Simulation summary

* CaAuZn2, film, in (010) orientation,, ~10 Å thick, indexed on the ordered crystal's axes, outermost Ca replaced by Li: PBEsol (remark: doubtful) average DOS within approximately ±0.2 eV of the Fermi level 0.382 states/eV per atom
* Yb5Ag3 (space group Fmmm, no. 69), Ca substitutional on Yb (9-fold site), substitution level 1/20: PET-OMat-S (machine-learned potential) substitution energy 0.1 eV
* β-cristobalite SiO2 (space group I-42d), Ir substituting for Si, 1 in 16: r2SCAN total magnetization of the cell 3 Bohr magnetons, largest atomic spin magnetic moment 1.456 Bohr magnetons
* Pd5Zn (space group C2/m): PBEsol Debye temperature from elastic wave velocities 306.1 K